Calculated properties

crystal  symmetry  case  functional  5 nm particle formation energy from slabs optimized with a machine learning potential rather than DFT [eV per atom]
Sm<sub>2</sub>NiSiI  P-6m2, #187  -  r²SCAN, with faces that a learned potential relaxed and DFT didn't  -0.884
Na<sub>3</sub>Mo<sub>3</sub>Sb<sub>2</sub>As  P2<sub>1</sub>/m, #11  -  HSEsol, with faces that a learned potential relaxed and DFT didn't  -0.182
NaSiTe2  P-421c  -  PBEsol, with faces that a learned potential relaxed and DFT didn't  -0.307
Na2NdPd2  P4/mbm  face: (0 0 1)  r²SCAN, with faces that a learned potential relaxed and DFT didn't  -0.070
Ta<sub>4</sub>C<sub>3</sub>Sb<sub>2</sub>  P-3m1, #164  -  r²SCAN+rVV10, with faces that a learned potential relaxed and DFT didn't  -0.383
KTaW<sub>8</sub>Se<sub>6</sub>S<sub>12</sub>  P6<sub>3</sub>/mmc, #194  -  r²SCAN+rVV10, with faces that a learned potential relaxed and DFT didn't  -0.766
La<sub>3</sub>Al<sub>5</sub>O<sub>12</sub> (lanthanum aluminum oxide)  Ia-3d, #230  -  r²SCAN, with faces that a learned potential relaxed and DFT didn't  -3.341
Ni<sub>7</sub>Zn<sub>4</sub>Te<sub>2</sub> (nickel zinc telluride)  P4mm, #99  -  r²SCAN, with faces that a learned potential relaxed and DFT didn't  -0.050
Sn  Ia-3  -  PBEsol, with faces that a learned potential relaxed and DFT didn't  0.240
Na<sub>3</sub>V(SO<sub>4</sub>)<sub>3</sub>  R-3, #148  -  r²SCAN, with faces that a learned potential relaxed and DFT didn't  -1.861
Mg<sub>2</sub>Zr<sub>3</sub>Sb<sub>3</sub> (magnesium zirconium antimonide)  P6<sub>3</sub>/mcm, #193  face: (0 0 1)  r²SCAN+rVV10, with faces that a learned potential relaxed and DFT didn't  -0.333
wurtzite InSb  P63mc  -  r²SCAN+rVV10, with faces that a learned potential relaxed and DFT didn't  -0.029
Mg(NO3)2  Pa-3  -  PBEsol, with faces that a learned potential relaxed and DFT didn't  -0.979
Tl2Ni3Fe3Te6  P-6  -  r²SCAN, with faces that a learned potential relaxed and DFT didn't  -0.092
KSi<sub>2</sub>P<sub>3</sub>  C2/c, #15  -  r²SCAN, with faces that a learned potential relaxed and DFT didn't  -0.323
In<sub>4</sub>S<sub>3</sub> (indium sulfide)  Pnnm, #58  -  r²SCAN+rVV10, with faces that a learned potential relaxed and DFT didn't  -0.481
Cs<sub>3</sub>Ga<sub>13</sub>As<sub>10</sub> (cesium gallium arsenide)  R-3, #148  -  r²SCAN+rVV10, with faces that a learned potential relaxed and DFT didn't  -0.307
M-Nb2O5  I4/mmm  -  r²SCAN, with faces that a learned potential relaxed and DFT didn't  -2.767
Ti13C12Bi  P3m1  -  r²SCAN, with faces that a learned potential relaxed and DFT didn't  -0.792
SrCdZn<sub>3</sub>Se<sub>5</sub> (strontium cadmium zinc selenide)  P2<sub>1</sub>3, #198  face: (2 1 1)  r²SCAN+rVV10, with faces that a learned potential relaxed and DFT didn't  -0.932
NaAl2O2N  P63/mmc  face: (0 0 1)  r²SCAN, with faces that a learned potential relaxed and DFT didn't  -2.217
AgCu<sub>4</sub>O<sub>5</sub> (silver copper oxide)  I4/m, #87  face: (0 0 1)  r²SCAN+rVV10, with faces that a learned potential relaxed and DFT didn't  -0.476
CsCuCd<sub>2</sub>Ga<sub>6</sub>Sn<sub>8</sub>Te<sub>8</sub>  R-3m, #166  -  r²SCAN+rVV10, with faces that a learned potential relaxed and DFT didn't  -0.148
GdScS3  Pnma  -  r²SCAN, with faces that a learned potential relaxed and DFT didn't  -2.100
V<sub>2</sub>W<sub>2</sub>O<sub>11</sub> (vanadium tungsten oxide)  Pbam, #55  -  r²SCAN, with faces that a learned potential relaxed and DFT didn't  -2.228
SrNiO<sub>3</sub> (strontium nickelate)  Pnma, #62  -  r²SCAN+U, with faces that a learned potential relaxed and DFT didn't  -1.757
CaSc<sub>3</sub>SiAs  P4/nmm, #129  -  r²SCAN, with faces that a learned potential relaxed and DFT didn't  -0.698
Pr<sub>4</sub>Ru<sub>3</sub>Rh<sub>12</sub>Hg<sub>9</sub>B<sub>8</sub>  P-62m, #189  -  r²SCAN, with faces that a learned potential relaxed and DFT didn't  -0.293
SnTe<sub>4</sub> (tin telluride)  I4<sub>1</sub>/a, #88  -  r²SCAN+rVV10, with faces that a learned potential relaxed and DFT didn't  0.048
Ba<sub>3</sub>SiO  C2/c, #15  -  r²SCAN+rVV10, with faces that a learned potential relaxed and DFT didn't  -1.157
RbSbTeSe  R3m, #160  -  r²SCAN+rVV10, with faces that a learned potential relaxed and DFT didn't  -0.613
Ir (iridium)  C2/m, #12  -  r²SCAN, with faces that a learned potential relaxed and DFT didn't  0.530